First-principles data

Crystal; Theory; Interfacial dipole [eV]
orthorhombic Ir2Si(001) grown on rhombohedral Sb2TeSe2(0001); r2SCAN+rVV10; 0.55
cubic SiGe(110) grown on trigonal Ag2BaS2(0001); r2SCAN+rVV10; 0.56
orthorhombic RuAs2(101) grown on orthorhombic Zn2SnO4(001) [spinel (100)]; r2SCAN+rVV10; 1.04
F-43m InSb(111)A on R-3 ZnTiO3(0001); r2SCAN+rVV10; 0.27